At the r2SCAN+U level, tetragonal MgNi2O4 (I41/amd) shows a crystal density of 4.90 g/cm3 and a decomposition energy ΔEd (compound minus competing phases) of 37 meV atom⁻¹.
According to DFT-PBEsol, orthorhombic PdPt4 (Immm) has a crystal density of 19.75 g/cm3, a decomposition energy ΔEd (compound minus competing phases) of 3 meV atom⁻¹ and a N(EF) of 1.99 per eV per atom.
At the r2SCAN+rVV10 level, tetragonal AgMg2InSe4 (I-42m) shows a crystal density of 4.55 g/cm3, a decomposition energy ΔEd (compound minus competing phases) of 17 meV atom⁻¹ and a cohesive energy (E_coh) of 3.50 eV atom⁻¹.
According to DFT (r2SCAN), cubic La3ScO6 (Ia-3) has a crystal density of 5.57 g/cm3, a decomposition energy ΔEd (compound minus competing phases) of 119 meV atom⁻¹ and a cohesive energy (E_coh) of 6.93 eV atom⁻¹.
At the r2SCAN+U level, triclinic KMn(CO3)2 (P-1) shows a crystal density of 2.90 g/cm3 and a decomposition energy ΔEd (compound minus competing phases) of -27 meV atom⁻¹.
According to DFT (r2SCAN), FeSi-type ZrSb has a crystal density of 7.75 g/cm3, a decomposition energy ΔEd (compound minus competing phases) of 9 meV atom⁻¹, a cohesive energy (E_coh) of 4.92 eV atom⁻¹ and a N(EF) of 0.44 per eV per atom.
According to DFT (r2SCAN), tetragonal Mg2ZrO4 (P4122) has a crystal density of 4.10 g/cm3, a decomposition energy ΔEd (compound minus competing phases) of 63 meV atom⁻¹ and a cohesive energy (E_coh) of 6.16 eV atom⁻¹.
According to r2SCAN+rVV10, orthorhombic La3AlS6 (Cmc21) has a crystal density of 4.08 g/cm3, a decomposition energy ΔEd (compound minus competing phases) of 18 meV atom⁻¹ and a cohesive energy (E_coh) of 5.72 eV atom⁻¹.